First-principles data

| Crystal | Space group | Method | Result |
|---|---|---|---|
| monoclinic YFeGe₂O₇ | #12 | r2SCAN+U | V_zz at the Y nucleus -15.2 ×10²¹ V/m²; quadrupole asymmetry parameter for yttrium 0.67; V_zz at the Fe nucleus -4.93 ×10²¹ V/m²; quadrupole asymmetry parameter for iron 0.45 |
| monoclinic NiRuP₆ | #12 | r²SCAN | V_zz at the Ni nucleus -3.07 ×10²¹ V/m²; quadrupole asymmetry parameter for nickel 0.24; absolute value of eQV_zz/h at the nickel nucleus 12.0 MHz; frequency of the uppermost Ni NQR line 6.08 MHz; V_zz at the Ru nucleus -1.09 ×10²¹ V/m²; quadrupole asymmetry parameter for ruthenium 0.09 |
| tetragonal Rb₂TcBr₄Cl₂ | #139 | r2SCAN+rVV10 | V_zz at the Cl nucleus 14.1 ×10²¹ V/m²; quadrupole asymmetry parameter for chlorine 0.00; absolute value of eQV_zz/h at the chlorine nucleus 27.8 MHz; frequency of the uppermost Cl NQR line 13.9 MHz |
| monoclinic C₁₇H₁₅ClO₂ | #4 | r2SCAN+rVV10 | V_zz at the Cl nucleus 34.4 ×10²¹ V/m²; quadrupole asymmetry parameter for chlorine 0.13; absolute value of eQV_zz/h at the chlorine nucleus 68.0 MHz; frequency of the uppermost Cl NQR line 34.1 MHz |
| NiAu2(NH3)2(CN)4 | C2/c | r2SCAN+rVV10 | V_zz at the Ni nucleus -4.87 ×10²¹ V/m²; quadrupole asymmetry parameter for nickel 0.19; absolute value of eQV_zz/h at the nickel nucleus 19.1 MHz; frequency of the uppermost Ni NQR line 9.59 MHz |
| monoclinic Ba₅P | #12 | r²SCAN | V_zz at the P nucleus -2.12 ×10²¹ V/m²; quadrupole asymmetry parameter for phosphorus 0.88 |
| tetragonal Sr₅Ga₂Sn | #140 | r²SCAN | V_zz at the Ga nucleus -6.17 ×10²¹ V/m²; quadrupole asymmetry parameter for gallium 0.06; absolute value of eQV_zz/h at the gallium nucleus 25.5 MHz; frequency of the uppermost Ga NQR line 12.8 MHz; V_zz at the Sn nucleus 0.33 ×10²¹ V/m²; quadrupole asymmetry parameter for tin 0.00 |
| Cs2NaInBi2 | Ibam | r2SCAN+rVV10 | V_zz at the Cs nucleus -3.58 ×10²¹ V/m²; quadrupole asymmetry parameter for cesium 0.10; absolute value of eQV_zz/h at the cesium nucleus 0.297 MHz; frequency of the uppermost Cs NQR line 0.064 MHz; V_zz at the Na nucleus 0.69 ×10²¹ V/m²; quadrupole asymmetry parameter for sodium 0.23 |